Calculated properties

We ran DFT-r2SCAN on the Ni(Mn) alloy at 750 K and found that its grain-boundary segregation free energy ΔG_seg is -0.214 eV, its ΔE_seg (deepest site) is -0.283 eV and its excess volume per solute atom is 2.660 Å³.
We ran DFT-r2SCAN on the Rh(Cu) alloy at 400 K and found that its grain-boundary segregation free energy ΔG_seg is -0.212 eV, its ΔE_seg (deepest site) is -0.272 eV and its excess volume per solute atom is -1.515 Å³.
We ran DFT-r2SCAN on the W(Ti) alloy at 800 K and found that its grain-boundary segregation free energy ΔG_seg is -0.013 eV, its ΔE_seg (deepest site) is -0.035 eV and its excess volume per solute atom is -0.501 Å³.
We ran DFT-r2SCAN on the W(Mn) alloy at 400 K and found that its grain-boundary segregation free energy ΔG_seg is -0.735 eV, its ΔE_seg (deepest site) is -1.089 eV and its excess volume per solute atom is -2.238 Å³.
When Zr in Ni at 900 K is calculated with DFT-r2SCAN, the grain-boundary segregation free energy ΔG_seg is -1.076 eV, the ΔE_seg (deepest site) is -1.243 eV and the excess volume per solute atom is 9.911 Å³.
When the Cu(Bi) alloy at 600 K is calculated with DFT-r2SCAN, the grain-boundary segregation free energy ΔG_seg is -1.044 eV, the ΔE_seg (deepest site) is -1.522 eV and the excess volume per solute atom is 16.299 Å³.
When Pd in Cu at 550 K is calculated with DFT-r2SCAN, the grain-boundary segregation free energy ΔG_seg is -0.191 eV, the ΔE_seg (deepest site) is -0.374 eV and the excess volume per solute atom is 4.031 Å³.
When the Cu(Hf) alloy at 600 K is calculated with DFT-r2SCAN, the grain-boundary segregation free energy ΔG_seg is -0.857 eV, the ΔE_seg (deepest site) is -1.052 eV and the excess volume per solute atom is 10.767 Å³.
We ran DFT-r2SCAN on Mg in Pd at 650 K and found that its grain-boundary segregation free energy ΔG_seg is -0.010 eV, its ΔE_seg (deepest site) is -0.103 eV and its excess volume per solute atom is 0.571 Å³.
We ran DFT-r2SCAN on strontium in hexagonal close-packed cobalt at 800 K and found that its grain-boundary segregation free energy ΔG_seg is -1.826 eV, its ΔE_seg (deepest site) is -1.623 eV and its excess volume per solute atom is 17.332 Å³.
We ran DFT-r2SCAN on titanium in hexagonal close-packed cobalt at 600 K and found that its grain-boundary segregation free energy ΔG_seg is -0.354 eV, its ΔE_seg (deepest site) is -0.365 eV and its excess volume per solute atom is 4.469 Å³.
When the Pd(Ge) alloy at 650 K is calculated with DFT-r2SCAN, the grain-boundary segregation free energy ΔG_seg is -0.806 eV, the ΔE_seg (deepest site) is -1.181 eV and the excess volume per solute atom is -1.146 Å³.
We ran DFT-r2SCAN on the Ru(Sr) alloy at 400 K and found that its grain-boundary segregation free energy ΔG_seg is -0.928 eV, its ΔE_seg (deepest site) is -2.445 eV and its excess volume per solute atom is 11.875 Å³.
When the Ti(Ta) alloy at 850 K is calculated with DFT-r2SCAN, the grain-boundary segregation free energy ΔG_seg is -0.158 eV, the ΔE_seg (deepest site) is -0.173 eV and the excess volume per solute atom is 1.030 Å³.
When Ga in Co at 750 K is calculated with DFT-r2SCAN, the grain-boundary segregation free energy ΔG_seg is -0.217 eV, the ΔE_seg (deepest site) is -0.391 eV and the excess volume per solute atom is 2.503 Å³.
We ran DFT-r2SCAN on In in hcp Co at 600 K and found that its grain-boundary segregation free energy ΔG_seg is -0.506 eV, its ΔE_seg (deepest site) is -0.638 eV and its excess volume per solute atom is 9.408 Å³.